{"formula": "zinc-blende aluminum monophosphide", "sg": "F-43m", "xc": "PBEsol", "unit-cell parameter a [angstrom]": 5.467, "calculated density [g/cm³]": 2.355, "⟨d_NN⟩ [angstrom]": 2.367, "minimum first-shell distance around Al [angstrom]": 2.367, "maximum distance from Al to its first-shell neighbors [angstrom]": 2.367, "measured": "a = 5.463 Å (298 K), density = 2.4 g/cm³ (cubic, 300 K)"}
{"formula": "monoclinic InAu7O4", "sg": "C2/m", "xc": "PBEsol", "ΔE_f [eV atom⁻¹]": 0.0}